YSnSi [Fdd2]
functional: HSE06
remark: doubtful: the cell and its end members may not have kept one structure
energy of mixing from YSi2 and YSn2 in the I41/amd structure: 77.60 meV/atom

Sn3Y4Si5 [C2]
functional: HISS
remark: doubtful: the cell and its end members may not have kept one structure
energy of mixing from YSi2 and YSn2 in the I41/amd structure: 78.49 meV/atom